First-principles data

## α-cristobalite SiO2(101) with a single-silanol density of 4.9 nm⁻², reaction OH* + tBuOH → OtBu* + H2O (surface group's replacement), calculated in a cell of 1.63 square nanometers
r2SCAN+rVV10 results
post-reaction HOMO level of the slab relative to E_vac (any gaseous by-product removed): -7.38 eV
lowest unoccupied eigenvalue of the final-state slab (E_vac = 0, any gas-phase product removed): -1.30 eV
change in outward dipole moment per cell from the pre-reaction to the post-reaction surface (any gaseous product removed): 0.27 e Å

## β-Si3N4(0001) with 6.0 NH2 and 6.0 NH per nm², etch step (*N)2(*NH)Si(CH3) + H2O(g) → (*N)2(*NH)Si(OH) + CH4(g) (H2O replacing CH3), 1.50 nm² cell
r2SCAN+rVV10 results
highest occupied orbital energy of the initial slab on the absolute vacuum scale: -4.31 eV
E_LUMO − E_vac of the slab before reaction: -0.57 eV
E_HOMO of the reacted slab (E_vac = 0, any gas product removed): -4.49 eV
lowest unoccupied eigenvalue of the reacted slab, referenced to the vacuum level, with no gas-phase products present: -0.58 eV